r2SCAN on r2SCAN+rVV10 geometries gives one Ar atom in hydrogenated amorphous silicon carbonitride (SiCN:H) with 21% H (modelled as Si46N32C26H28) (at one cell's bottleneck, in a ring of 8 Si, 4 C and 4 N atoms, centred 1.57 Å from the nearest atom of the undisturbed glass, closest contact Ar to H 2.12 Å) (remark: not checked against measurements; the glass is a bond-switching model) a barrier to permeation (highest point of the easiest path through the glass, relative to the free gas) of 2.23 eV and a barrier to diffusion (highest point of the easiest path through the glass, relative to the lowest site) of 2.29 eV.
rev-vdW-DF2 on r2SCAN+rVV10 geometries gives one N2 molecule in amorphous hydrogenated silicon carbide (a-SiC:H) containing 42 at.% hydrogen (Si40C44H60 model) (closest guest–host pair N···H at 2.06 Å, in one cell's bottleneck centred 1.63 Å from the nearest atom of the glass without the guest) (remark: not checked against measurements; the glass is a bond-switching model; the top is approximate, as no saddle converged) a barrier to permeation (highest point of the easiest path through the glass, relative to the free gas) of 1.28 eV and a barrier to diffusion (highest point of the easiest path through the glass, relative to the lowest site) of 1.21 eV.
r2SCAN on r2SCAN+rVV10 geometries gives one Xe atom in non-crystalline SiO2 (closest guest–host pair Xe···O at 2.71 Å, in one cell's bottleneck, bounded by a ring of 7 Si plus 7 O and centred 2.19 Å from the nearest atom of the glass without the guest) (remark: not checked against measurements; a learned potential made the glass) a barrier to permeation (highest point of the easiest path through the glass, relative to the free gas) of 3.06 eV and a barrier to diffusion (highest point of the easiest path through the glass, relative to the lowest site) of 2.72 eV.
r2SCAN+rVV10 gives one HCl molecule in organosilicate glass (SiCOH) with two methyl groups to three Si (modelled as Si27C18O45H54) (at one cell's bottleneck, centred 2.34 Å from the nearest atom of the undisturbed glass, closest contact H to H 1.97 Å) (remark: not checked against measurements; the glass is a bond-switching model; one of the path's saddles is unconfirmed, so the barrier may be too low; a lower path may be missing; the top is approximate, as no saddle converged) a barrier to permeation (highest point of the easiest path through the glass, relative to the free gas) of -0.07 eV, a barrier to diffusion (highest point of the easiest path through the glass, relative to the lowest site) of 0.37 eV and a zero-point correction to the barrier to permeation of 0.03 eV.